DFT results

3C-silicon carbide in F4̄3m, cubic, iron in an interstitial position (Feᵢ), charge q = 0, 2S = 2, n_def = 1×10²⁰ cm⁻³ by PBEsol (partly with r²SCAN force constants) + T-matrix and Boltzmann transport (remark: the same calculation in r2SCAN missed its lab check; leaves out scattering by the defect's spin or reorientation; from a small supercell, whose images affect the defect strongly; the force constants are rough) → ⟨τph-def⁻¹⟩ at 2 THz (IFC perturbation only) 0.13 ns⁻¹, ⟨τph-def⁻¹⟩ at 3 THz (IFC perturbation only) 0.80 ns⁻¹, ⟨τph-def⁻¹⟩ at 4 THz (IFC perturbation only) 3.1 ns⁻¹, ⟨τph-def⁻¹⟩ at 6 THz (IFC perturbation only) 32 ns⁻¹, ⟨τph-def⁻¹⟩ at 8 THz (IFC perturbation only) 100 ns⁻¹, ⟨τph-def⁻¹⟩ at 12 THz (IFC perturbation only) 130 ns⁻¹